Calculated properties

Crystal	Symmetry	Case	Theory	Remark	CBM effective mass [mₑ]
BiAlS3	P21/m	-	AM05	-	0.40
yttrium niobate	Cmmm	-	LAK	-	0.94
LiAg3Cl2Br2	P4mm	-	GFN1-xTB (tight binding)	-	0.66
alpha-sodium azide	-	-	DFT (PBEsol)	-	1.08
FeNa<sub>4</sub>O<sub>3</sub>	Cc	uniaxial strain ∥ [001]: +1%	r2SCAN meta-GGA	-	0.48
GaInS<sub>2</sub>	P6<sub>3</sub>mc	(0001) in-plane biaxial strain of -1.5%	DFT-LDA	-	0.16
cesium sodium yttrium fluoride	Fm-3m	-	DFT-LDA	-	0.43
Ge<sub>8</sub>SSe<sub>4</sub>Te<sub>3</sub>	Pm	-	rev-vdW-DF2	-	0.25
Zr<sub>2</sub>ZnMgO<sub>6</sub>	Cm	-	r2SCAN meta-GGA	doubtful	1.69
zirconium germanate	P-4m2	-	rSCAN	-	0.28
Ta<sub>2</sub>LiKO<sub>6</sub>	R3m	-	LAK	-	1.38
AlGa<sub>2</sub>B<sub>3</sub>N<sub>6</sub>	R3	-	DFT-LDA	-	0.50
PtZrS<sub>2</sub>Se<sub>2</sub>	-	two-dimensional structure, biaxial in-plane strain ε = -0.75%	GFN1-xTB (tight binding)	doubtful: the cells may differ in a second way, such as a distortion that only some of them made, so their differences needn't come from the stated change	0.82
ZnMgO<sub>2</sub>	P3m1	-	WC	-	0.24
Zr<sub>3</sub>Ge<sub>3</sub>N<sub>8</sub>	R-3m	-	DFT (PBE)	-	0.54
PbCaTe<sub>2</sub>	P4/mmm	+2.4% biaxial strain parallel to (001), zero out-of-plane strain	DFT (PBE)	-	0.15
TiZrHf<sub>2</sub>Ba<sub>4</sub>O<sub>12</sub>	I4mm	uniaxial strain ∥ [100]: -0.5%	DFT (PBE)	-	0.77
InSc<sub>4</sub>N<sub>5</sub>	R-3m	uniaxial strain ∥ [11-20]: -1.5%	r2SCAN meta-GGA	doubtful	0.40
AlGaSc<sub>2</sub>O<sub>6</sub>	P-6m2	-	DFT (PBE)	-	0.56
octalithium plumbate	R-3	(11-20) in-plane biaxial strain of -1%	DFT (PBEsol)	-	0.68
B3 aluminium phosphide	-	-	r2SCAN meta-GGA	-	0.32
Zn<sub>3</sub>Cd<sub>3</sub>S<sub>5</sub>Se	P3m1	uniaxial strain ∥ [11-20]: +3%	DFT-LDA	-	0.11
NbLaPb<sub>2</sub>O<sub>6</sub>	C2/m	-	DFT (PBE)	-	0.36
Sc4In3GaN8	Pm	-	mBJ	-	0.47